## indium phosphide (100)/Cu2ZnGeTe4(100) stack, coincidence cell 2
r2SCAN+rVV10 with HSE06 band edges results
valence band offset (film relative to the substrate): -0.948 eV
conduction band offset (film relative to the substrate): 0.0441 eV

## Pm-3m LaAlO3(110) on P-3m1 Ag2BaS2(0001)
r2SCAN+rVV10 with HSE06 band edges results
valence band offset (film relative to the substrate): -1.85 eV
conduction band offset (film relative to the substrate): 1.03 eV

## sodium bromide (100) on an antimony selenide (101) substrate, coincidence cell 2
r2SCAN+rVV10 results
work of separation per unit area: 0.195 J m⁻²
shortest distance across the interface: 3.12 Å
interface dipole potential: -0.0835 eV

## barium telluride (100)/Sr4P2O(001) stack, coincidence cell 2
r2SCAN+rVV10 with HSE06 band edges results
valence band offset (film relative to the substrate): -0.655 eV
conduction band offset (film relative to the substrate): -0.517 eV

## nickel germanide (101) on a tetragonal germanium dioxide (110) substrate
r2SCAN+rVV10 results
remark: this method failed a lab check: work of separation
work of separation per unit area: 1.40 J m⁻²

## YPt2(100) on a Hf5Al3N(10-10) substrate
r2SCAN+rVV10 results
work of separation per unit area: 3.59 J m⁻²
shortest distance across the interface: 2.44 Å
work function difference (film minus the substrate): -0.304 eV

## W9Nb (210) surface [P-1, #2]
DFT (r2SCAN) results
work function: 4.77 eV

## magnesium telluride (10-10)/hexagonal cadmium sulfide (11-20) stack
r2SCAN+rVV10 with HSE06 band edges results
valence band offset (film relative to the substrate): 0.579 eV
conduction band offset (film relative to the substrate): 1.50 eV

## aluminum arsenide (110) on a barium magnesium tungstate (100) substrate, coincidence cell 3
r2SCAN+rVV10 results
work of separation per unit area: 1.06 J m⁻²
shortest distance across the interface: 1.79 Å
interface dipole potential: 1.51 eV

## platinum(100) on a niobium monoxide (100) substrate
r2SCAN+rVV10 results
work of separation per unit area: 5.56 J m⁻²
shortest distance across the interface: 2.48 Å
work function difference (film minus the substrate): 2.44 eV

## strontium oxide (100)/CsAgO(110) stack
r2SCAN+rVV10 with HSE06 band edges results
valence band offset (film relative to the substrate): 0.175 eV
conduction band offset (film relative to the substrate): 2.22 eV

## HoTl(110)/cubic zinc sulfide (110)
r2SCAN+rVV10 with HSE06 band edges results
remark: this method failed a lab check: a barrier's change between two metals on one substrate; 4f levels left out
electron injection barrier: 1.35 eV
hole injection barrier: 2.06 eV

## Pm-3n Nb3Pt(100) on Fm-3m LiCl(100)
r2SCAN+rVV10 with HSE06 band edges results
remark: this method failed a lab check: a barrier's change between two metals on one substrate
electron injection barrier: 3.33 eV
hole injection barrier: 4.56 eV

## cubic carbon(110) on a cubic gallium nitride (110) substrate
r2SCAN+rVV10 results
work of separation per unit area: 2.75 J m⁻²
shortest distance across the interface: 1.49 Å

## PtCoO2(0001) on a silicon(111) substrate
r2SCAN+rVV10 results
shortest distance across the interface: 2.24 Å
interface dipole potential: 0.515 eV

## Ti3Si [I-4]
DFT (r2SCAN) results
density: 4.38 g/cm^3
ΔE vs. competing phases: 23 meV per atom
cohesion energy: 5.19 eV atom⁻¹
DOS(E_F): 0.90 per eV per atom